DFT results

filled skutterudite NaFe4Sb12 by r2SCAN meta-GGA -> second-order elastic constant C11 164 GPa, second-order elastic constant C12 24.1 GPa, second-order elastic constant C44 41.0 GPa
CrHfSe4 (space group P2/m, #10) by r2SCAN+rVV10 -> second-order elastic constant C44 11.6 GPa, second-order elastic constant C55 12.9 GPa, second-order elastic constant C66 32.2 GPa, second-order elastic constant C15 7.1 GPa, second-order elastic constant C25 -4.5 GPa, second-order elastic constant C35 -0.3 GPa